Calculated properties

[HSE06 + Boltzmann transport with a constant mean free path] BaGa2H2 (#164), r2SCAN-optimized geometry (remark: the same calculation in r2SCAN missed its lab check; its Fermi surface is small, so slight doping could change this greatly; the mean Hall coefficient's sign depends on the scattering that is assumed): weak-field ordinary Hall coefficient at 295 K with the magnetic field along the a axis = -216 ×10⁻¹⁰ m³/C, weak-field ordinary Hall constant at 295 K for a c-axis field (positive if hole-like) = 131 ×10⁻¹⁰ m³/C, low-field ordinary Hall constant at 295 K, averaged over field directions (positive if hole-like) = -101 ×10⁻¹⁰ m³/C
[HSE06 + Boltzmann transport with a constant relaxation time] Hf3As2 (#62), relaxed using the r2SCAN functional, b the shortest axis and a the longest (remark: the same calculation in r2SCAN missed its lab check on Hall coefficients for a constant mean free path): weak-field ordinary Hall coefficient at 295 K with the magnetic field along the a axis = -8.26 ×10⁻¹⁰ m³/C, 295 K ordinary Hall coeff. (low field, B along b, − for electrons, + for holes) = -34.8 ×10⁻¹⁰ m³/C, weak-field ordinary Hall constant at 295 K for a c-axis field (positive if hole-like) = -0.907 ×10⁻¹⁰ m³/C, low-field ordinary Hall constant at 295 K, averaged over field directions (positive if hole-like) = -14.7 ×10⁻¹⁰ m³/C
[r²SCAN + Boltzmann transport with electron-phonon scattering] alpha-WP2, b < c < a (remark: this method missed its lab check on Hall coefficients for a constant mean free path; so anisotropic that a polycrystal's value can lie far from the mean): low-field ordinary Hall constant at 295 K, averaged over field directions (positive if hole-like) = -4.17 ×10⁻¹⁰ m³/C, Hall mobility μ_H limited by electron-phonon scattering (T = 295 K, from orientationally averaged quantities) = 8.5 cm²/(V s)
[HSE06 + Boltzmann transport with a constant mean free path] ε1-Cu3Ge (Pmmn), r2SCAN structure, axes a < c < b (remark: the same calculation in r2SCAN missed its lab check): weak-field ordinary Hall coefficient at 295 K with the magnetic field along the a axis = 1.37 ×10⁻¹⁰ m³/C, 295 K ordinary Hall coeff. (low field, B along b, − for electrons, + for holes) = 0.708 ×10⁻¹⁰ m³/C, weak-field ordinary Hall constant at 295 K for a c-axis field (positive if hole-like) = 1.19 ×10⁻¹⁰ m³/C, low-field ordinary Hall constant at 295 K, averaged over field directions (positive if hole-like) = 1.09 ×10⁻¹⁰ m³/C
[r²SCAN + Boltzmann transport with electron-phonon scattering] HfAu3 (#59), b > c > a (remark: this method missed its lab check on Hall coefficients for a constant mean free path; so anisotropic that a polycrystal's value can lie far from the mean): weak-field ordinary Hall coefficient at 295 K with the magnetic field along the a axis = -3.60 ×10⁻¹⁰ m³/C, 295 K ordinary Hall coeff. (low field, B along b, − for electrons, + for holes) = -1.27 ×10⁻¹⁰ m³/C, weak-field ordinary Hall constant at 295 K for a c-axis field (positive if hole-like) = -1.17 ×10⁻¹⁰ m³/C, low-field ordinary Hall constant at 295 K, averaged over field directions (positive if hole-like) = -2.01 ×10⁻¹⁰ m³/C, Hall mobility μ_H limited by electron-phonon scattering (T = 295 K, from orientationally averaged quantities) = 9.7 cm²/(V s)
[HSE06 + Boltzmann transport with a constant relaxation time] epsilon-TiH2 (I4/mmm), r2SCAN structure (remark: the same calculation in r2SCAN missed its lab check on Hall coefficients for a constant mean free path): weak-field ordinary Hall coefficient at 295 K with the magnetic field along the a axis = -4.04 ×10⁻¹⁰ m³/C, weak-field ordinary Hall constant at 295 K for a c-axis field (positive if hole-like) = -9.24 ×10⁻¹⁰ m³/C, low-field ordinary Hall constant at 295 K, averaged over field directions (positive if hole-like) = -5.77 ×10⁻¹⁰ m³/C
[PBEsol + Boltzmann transport with electron-phonon scattering] hcp Pb (remark: the same calculation in r2SCAN missed its lab check on Hall coefficients for a constant mean free path; the phonons aren't converged): weak-field ordinary Hall coefficient at 295 K with the magnetic field along the a axis = 0.673 ×10⁻¹⁰ m³/C, weak-field ordinary Hall constant at 295 K for a c-axis field (positive if hole-like) = 0.878 ×10⁻¹⁰ m³/C, low-field ordinary Hall constant at 295 K, averaged over field directions (positive if hole-like) = 0.742 ×10⁻¹⁰ m³/C, Hall mobility μ_H limited by electron-phonon scattering (T = 295 K, from orientationally averaged quantities) = 5.1 cm²/(V s)
[r²SCAN with spin–orbit coupling + Boltzmann transport with a constant relaxation time] Ba3Cd2Sb4 (#12), relaxed using the r2SCAN functional, b the shortest axis and a the longest (remark: the same calculation in r2SCAN missed its lab check on Hall coefficients for a constant mean free path; without dispersion, so weakly bound layers or chains may lie too far apart; its Fermi surface is small, so slight doping could change this greatly; so anisotropic that a polycrystal's value can lie far from the mean): low-field ordinary Hall constant at 295 K, averaged over field directions (positive if hole-like) = 74.5 ×10⁻¹⁰ m³/C